According to rev-vdW-DF2, the reaction Rh(C2H4)2(acac)* → Rh(C2H4)(acac)* + C2H4* on Rh(211) (acac: acetylacetonate) (remark: this method missed its lab check; DFT didn't follow the whole path) has an activation barrier from the adsorbed reactant of 0.34 eV and an energy of the transition state relative to the gas-phase reactant of -2.43 eV.